First-principles data

| Formula | Symmetry | Functional | Remark | Result | measured |
|---|---|---|---|---|---|
| NiCoSi4 | P4/mmm, tetragonal | r2SCAN | - | number of electrons in occupied 3d states per Co atom 8.1; centroid of the occupied Co 3d PDOS (EF = 0) -2.62 eV; number of electrons in occupied 3d states per Ni atom 8.9; centroid of the occupied Ni 3d PDOS (EF = 0) -3.51 eV; number of electrons in occupied 3p states per Si atom 2.8; centroid of the occupied Si 3p PDOS (EF = 0) -4.92 eV | - |
| UK2Te3O12 | R-3m, rhombohedral | r2SCAN | - | density of states at the Fermi energy including spin-orbit interaction 0.09 per eV per atom | - |
| OsSm3 | Pnma, orthorhombic | r2SCAN | - | NN Sm–Os separation 2.78 Å | - |
| ZnRh2Zr3 | P4/mmm, tetragonal | r2SCAN | - | mean Bader charge on zirconium atoms 1.43 e; mean Bader charge on rhodium atoms -1.63 e; mean Bader charge on zinc atoms -1.03 e | - |
| RhSrSi | P4/nmm, tetragonal | r2SCAN+rVV10 | - | Sr-4d N(EF) per eV per Sr atom 0.59; Rh-4d N(EF) per eV per Rh atom 0.23; Si-3p N(EF) per eV per Si atom 0.25 | - |
| Sn3In2Sr | C2/c, monoclinic | r2SCAN | - | spectral reflectance R(λ) at 450 nm 73 %; spectral reflectance R(λ) at 550 nm 74 %; spectral reflectance R(λ) at 633 nm 74 %; spectral reflectance R(λ) at 650 nm 74 % | - |
| Pt4Pd5Fe4 | I4/m, tetragonal | r2SCAN | - | worst-axis resistivity scaling figure of merit ρ0 × λ 20.0 ×10⁻¹⁶ Ω m²; degree of transport spin polarisation 65 % | - |
| GaNi6Sb | P4/mmm, tetragonal | r2SCAN | - | K0 196 GPa | - |
| V2NiO6 | C2/c, monoclinic | r2SCAN+U | - | 300 K effective density of valence-band states NV 1.9e+20 cm⁻³; energy offset ΔE to the next same-spin valence band 0.02 eV; energy separation between the spin-up and spin-down valence-band maxima 0.09 eV | - |
| SnLa6Te5 | C2/m, monoclinic | HSE06 | - | computed band gap 0.00 eV | - |
| ZnPd2 | P2/m, monoclinic | r2SCAN | - | spectral reflectance R(λ) at 450 nm 56 %; spectral reflectance R(λ) at 550 nm 61 %; spectral reflectance R(λ) at 633 nm 64 %; spectral reflectance R(λ) at 650 nm 65 % | - |
| C4H12O3P2 | C2/c, monoclinic | r2SCAN+rVV10 | - | bulk/shear modulus ratio 1.63; compressional wave velocity 3.86 km/s; transverse sound velocity 2.24 km/s; average sound speed v_avg 2.49 km/s; T_Debye 356 K; minimum lattice thermal conductivity 1.1 W/(m K) | - |
| IrW3B3 | Cmcm, orthorhombic | r2SCAN | - | average imaginary part of the interband relative permittivity (800–2500 nm) 53 | - |
| Al4PdIr | C2/m, monoclinic | r2SCAN | - | ħω_p (intraband, unscreened) 4.25 eV; minimum unscreened ħω_p over polarizations 3.43 eV; position of the lowest plasmon resonance 18.24 eV; absorptance averaged over the solar spectrum in the opaque limit 50 %; VLT (10 nm film) 24 %; energy width ΔE of the hyperbolic window 0.00 eV | - |
| NbVNiPt | Pmmm | r2SCAN | - | number of electrons in occupied 5d states per Pt atom 8.8; centroid of the occupied Pt 5d PDOS (EF = 0) -4.46 eV | - |
| Ta2FeRu5B2 | P4/mbm | r2SCAN | - | K0 290 GPa | - |
| AlRh2Si | Cmcm, orthorhombic | r2SCAN | - | volume per atom 13.4 A^3/atom | - |
| GeAs4Se7 | P-3m1, trigonal | r2SCAN+rVV10 shifted to the HSE06 gap | - | computed onset energy in excess of the band gap Eg 0.13 eV; E_onset (direct absorption, α = 10/μm) 1.16 eV; α at 589 nm (direct transitions only) 70 per μm; ideal solar cell efficiency η (thickness L = 0.5 μm, direct absorption) 22.2 % | - |
| Pd4Cu3Au2 | C2/m | r2SCAN | - | spectral reflectance R(λ) at 450 nm 53 %; spectral reflectance R(λ) at 550 nm 59 %; spectral reflectance R(λ) at 633 nm 63 %; spectral reflectance R(λ) at 650 nm 64 % | - |
| Cu2Gd4O | I4/mmm, tetragonal | r2SCAN | metallic, and in good metals electrons carry most of the heat | bulk/shear modulus ratio 2.75; compressional wave velocity 3.61 km/s; transverse sound velocity 1.79 km/s; average sound speed v_avg 2.01 km/s; T_Debye 213 K; minimum lattice thermal conductivity 0.51 W/(m K) | - |
| In3BiTe2 | I4/mmm, tetragonal | r2SCAN+rVV10 | - | ε2 at 3 eV excluding the intraband (Drude) term 14; ε2 at 5 eV excluding the intraband (Drude) term 5.0 | - |
| Pd5SrGe3 | Cmcm, orthorhombic | r2SCAN | - | L* value 79; CIELAB a* (+ red, − green) -1; color parameter b* 4; CIELAB chroma C* 4 | - |
| AlCrGe | F222, orthorhombic | r2SCAN | - | saturation magnetisation μ_0M_s 0.14 T; spin polarisation at the Fermi level 34 % | AlCrGe (TiSi2 type, Fddd): saturation moment per atom 0.137 μB (5 K, spontaneous moment) |
| In7Pt2La | I4/mmm, tetragonal | r2SCAN | - | elastic modulus c11 141 GPa; elastic modulus c12 43.5 GPa; elastic modulus c13 55.3 GPa; elastic modulus c33 133 GPa; elastic modulus c44 39.4 GPa; elastic modulus c66 39.4 GPa | - |